Computed values

Q: What does HSE06 ΔSCF give for a Si atom (bonded to 4 C at 1.85 to 1.96 Å; 3.0 Å from the defect's centre; 5.3 Å into the 4H-SiC from the other interface) at interstitial H (charge +1; 7.3 Å into the 4H-SiC from the interface) in a stack of nitrided SiO2 on 4H-SiC(11-20) (remark: atoms' shifts narrowly missed their lab check; one small model of the interface; the frozen core made Si's shifts 12% too large in test molecules)?
A: The core-level Si 2p binding-energy shift (relative to the same atom without the defect) is 1.07 eV.

Q: What does r2SCAN ΔSCF on HSE06 geometries give for a Si atom (bonded to 3 O at 1.58 to 1.79 Å and 1 N at 1.74 Å; 1.9 Å from the defect's centre; 1.0 Å into the amorphous SiO2 from the interface at the N face (000-1) of GaN) at an O vacancy (charge +2; 2.7 Å into the amorphous SiO2 from the interface at the N face (000-1) of GaN) in a stack of SiO2 on the polar faces of GaN (remark: atoms' shifts narrowly missed their lab check; one small model of the interface; the frozen core made Si's shifts 12% too large in test molecules)?
A: The core-level Si 2p binding-energy shift (relative to the same atom without the defect) is 1.67 eV.